Calculated properties

crystal, case, theory, remark, average bond length for the stretching mode [Å]
amorphous SiO2 with 4.1 OH per nm², "band of the Si-O stretch of OH bonded to Si (mixed with the bend of OH bonded to Si; motion of the slab's own bonds; the higher in wavenumber of 2 such; one mode per cell) at the reacting site before the step O-SiHCl2* + H2O → O-SiHCl(OH)* + HCl (earlier: SiHCl3 binds at O-H and loses Cl as HCl), 1.5 nm² cell", rev-vdW-DF2, "one small patch, and a learned potential made the glass", 1.606